Task: estimate the HSE06 on r2SCAN geometries result for an O atom (bonded to 4 In; 3.40 Å from the defect) at an O vacancy (charge +2; the missing O was bonded to 1 In, 1 Ga and 1 Zn; nearest metals In at 2.6 Å, Zn at 2.9 Å and Zn at 3.4 Å) in underdense amorphous InGaZnO4 of density 5.24 g/cm³ (remark: such values missed their lab check; a learned potential made the glass; includes a lasting rearrangement of the glass).
Answer: ¹⁷O C_Q -3.91 MHz